Simulation summary

r²SCAN run on Si vacancy with 3 added H atoms near the Si4O5N2/Si(001) interface, at a depth of 1.0 Å in the Si from interface 1 (remark: one site in one model; not checked against measurements) finished: binding energy (positive if bound) relative to 3 separate atoms of interstitial H 5.5 Å into the Si (Fermi level at the VBM of Si) = 4.50 eV, binding energy (positive if bound) relative to 3 separate atoms of interstitial H 5.5 Å into the Si (Fermi level at mid-gap of Si) = 5.53 eV, binding energy (positive if bound) relative to 3 separate atoms of interstitial H 5.5 Å into the Si (Fermi level at the CBM of Si) = 5.73 eV